Simulation summary

## clean Si(001)-(2×1) surface, reaction AsH3(g) → AsH2* + H* (dissociative adsorption; AsH2 goes to the Ga atom and H to the Si atom) at the two atoms of one dimer (bare Si and bare Ga), 2.36 nm² simulation cell
r2SCAN+rVV10 results
TS distance between the As and Ga atoms that become bonded: 2.64 angstrom
TS distance between the H and Si atoms that become bonded: 1.87 angstrom
d(As–H) at the TS (bond cleaved): 1.72 angstrom
lower bound on ν‡ (imaginary mode, absolute value): 996 cm⁻¹

## clean GaAs(110) surface, reaction AsH3(g) → AsH2* + H* (dissociative adsorption; AsH2 goes to the Ga atom and H to the As atom) at two top atoms that surface each other across a trough (bare Ga and bare As), 1.35 nm² simulation cell
r2SCAN+rVV10 results
TS distance between the As and Ga atoms that become bonded: 2.48 angstrom
TS distance between the H and As atoms that become bonded: 1.72 angstrom
d(As–H) at the TS (bond cleaved): 1.94 angstrom
lower bound on ν‡ (imaginary mode, absolute value): 505 cm⁻¹